Computed values

DFT (r2SCAN) run on InGaZnO4 (amorphous, low density, 4.75 g/cm³), Zn atom (bonded to 4 O; 3.99 Å from the defect) at interstitial H (charge +1; as a hydroxyl; nearest metals Ga at 2.6 Å, In at 2.8 Å, Ga at 2.9 Å, Zn at 3.0 Å and Zn at 3.4 Å) (remark: not checked against measurements; a learned potential made the glass; without the cell's charged background, about 0.2 eV higher per unit of positive charge; with the core hole its sign may differ) finished: initial-state zinc 1s core-electron binding energy minus its mean value in the film without defects = 0.15 eV, Zn 1s binding energy shift in the initial-state approximation, relative to the same atom without the defect = 0.04 eV